formula, space group, method, atomic volume [Å3/atom]
Li4InO2, "P-3m1, trigonal", r2SCAN meta-GGA, 11.5
Gd3RuO6, "P21/c, monoclinic", r2SCAN meta-GGA, 13.2